Q: What does HSE06 give for a complex of fluorine substituting for oxygen and a missing oxygen atom in C-type Y2O3 (charge 0, spin 1/2, about C1 symmetry, nucleus: Y with 4 O at 2.22 to 2.35 Å and 1 F at 2.58 Å, with the most spin) (remark: hardly checked against measurements for such a metal; the orbital term is left out, and may be large; the isotropic part lacks core polarization)?
A: The ⁸⁹Y principal hyperfine coupling constant (smallest in magnitude) is -30.7 MHz, the intermediate-magnitude principal component of A(⁸⁹Y) is -38.0 MHz and the ⁸⁹Y principal hyperfine coupling constant (largest in magnitude) is -47.7 MHz.